First-principles data

Q: What does r²SCAN0 give for Ca7Mg24BeO32 (Cm, monoclinic)?
A: The ΔH_f is -2.94 eV per atom.